Computed values

* gaseous BCl(NMe2), name: chloro(dimethylamido)boron: ωB97X-D3(BJ) zero-point energy EZP 2.391 eV